Calculated properties

Q: What does DFT (PBEsol) give for lanthanum substituting for yttrium (La_Y) (next to 1 Co) in Bi2AgCoY2 (space group R3m) (1 in 8)?
A: The lattice constant a is 4.667 Å, the lattice constant c is 22.76 Å, the mean distance from the doped site to its nearest neighbour is 2.542 Å and the change in volume per atom is 1.353 %.

Task: estimate the DFT (PBE) result for WSiC2 (11-20) (space group R3m) (9.3 Å film).
Answer: work function 4.61 eV

Q: What does DFT (r2SCAN) give for Pb3La5 (space group P63/mcm)?
A: The density of states within about 0.4 eV of the Fermi level is 0.882 states/eV per atom.

Task: estimate the RPBE result for the (110) surface of RhPt (space group P4/mmm) (11.6 Å film).
Answer: density of states within about 0.2 eV of the Fermi level 1.783 states/eV per atom

Q: What does HSE06@PBE give for ordered Al0.75Ga0.25Te0.25Se0.25S0.5 (space group P1)?
A: The calculated band gap is 2.33 eV.

Task: estimate the DFT-LDA result for cubic AlCs3F6 (110) (6.5 Å film).
Answer: ionization potential 6.28 eV

Q: What does DFT (PBE) give for AlYLiSi2 (100) (space group Imm2) (4.0 Å film)?
A: The surface energy is 0.97 J/m².

Q: What does r²SCAN+D3(BJ) give for C substituting for N (next to 2 Ge and 2 Hf) in Hf3Ge3N8 (space group Imm2) (1 in 16)?
A: The net spin moment of the cell is 1 μB and the largest spin moment on one atom is 0.390 μB.